Calculated properties

When Sc3Ni2Si3 in Cmcm (r2SCAN structure, axes a < b < c) is calculated with PBEsol + Boltzmann transport with a constant mean free path (remark: not checked against measurements), the transverse ordinary magnetoresistance Δρ/ρ_0 (three-axis mean, B × mean free path = 100 T·nm) is 1.0 %, the transverse ordinary magnetoresistance Δρ/ρ_0 (three-axis mean, B × mean free path = 1000 T·nm) is 27 %, the three-axis-averaged longitudinal orbital magnetoresistance at Bλ = 100 T·nm is 0.25 % and the three-axis-averaged longitudinal orbital magnetoresistance at Bλ = 1000 T·nm is 5.2 %.
We ran r2SCAN+rVV10 on EtNH2 adsorbed on bare Rh(111) (intact molecule, surface coverage 1.01 nm^-2) and found that its total Bader charge summed over the adsorbate atoms, net of nuclear charge is 0.17 e and its change in work function on adsorption (ΔΦ) is -1.18 eV.